When Mn2TiO4 (space group P-3m1) is calculated with r2SCAN+U, the heat of formation is -2.47 eV atom⁻¹. In experiments on Mn2TiO4 (tetragonal, P4122), the formation enthalpy is -1750 kJ/mol, or -2.5911 eV/atom (298 K).
We ran PBEsol+DMFT at 600 K on Bi₄Fe₃O₁₂ (space group I4̄3d, no. 220) (double counting: following, bands: pbesol, kelvin: 600) and found that its magnetic-ion contribution to the states at the poorer edge of that gap is 37 %.